DFT results

## Zr2S3Se [P3m1]
rev-vdW-DF2 results
hole effective mass m_h* harmonically averaged over directions: 0.305 m0